Formula, Space group, System, Theory, Result, expt.
NaBeAs, P63/mmc, -2% biaxial strain in the (10-10) plane, r2SCAN, c 8.711 Å; theoretical density 3.284 g/cm^3; ⟨dNN⟩ 2.475 Å; smallest first-neighbour distance of arsenic 2.177 Å; longest As–neighbour distance in the first coordination sphere 2.203 Å; strain perpendicular to the (101̄0) plane 0.539 %, "unstrained NaBeAs (Ni2In type, P63/mmc): a = 3.82, c = 8.948 Å (X-ray diffraction), density 3.16 g/cm³ (directly measured density)"
NbW3S4Se4, P-6m2, -3% biaxial strain in the (0001) plane, rev-vdW-DF2, volume 19 A^3/atom, -
tetragonal Cs₂N₃Cl, "P4/mbm, tetragonal", -, r2SCAN, Hill shear modulus 8.91 GPa; Hill-averaged Young's modulus 22.92 GPa; elastic stiffness constant C11 28.52 GPa; elastic stiffness constant C12 13.59 GPa; elastic stiffness constant C13 10.63 GPa, -
tetragonal IrFe₃, "P4/mmm, tetragonal", -, PBEsol+SOC, total magnetic moment per atom 2.2 μB/atom, -
monoclinic V₄TaZr, "Cm, monoclinic", -, r²SCAN+SOC, DOS near EF (about ±0.4 eV) 1.480 states/eV per atom, -
rhombohedral Ga₃AsTe₃, "R3m, rhombohedral", 1.5 GPa, optB88-vdW, computed energy gap 0.0 eV, -
CsYS2, P63/mmc, -, PBEsol+SOC, computed energy gap 2.0 eV, -
U3Si2C2, I4/mmm, -, LDA, DOS near EF (about ±0.2 eV) 1.748 states/eV per atom; spin polarization P close to the Fermi level 47.70 %; largest single-site spin moment (m_max) 0.862 μ_B, -